Computed values

IrSi2 in Fm-3m, No. 225; r2SCAN meta-GGA; rutile-phase energy relative to the reference structure: 266 meV per atom
Ga2Pd in Fm-3m, No. 225; r2SCAN meta-GGA; rutile-phase energy relative to the reference structure: 188 meV per atom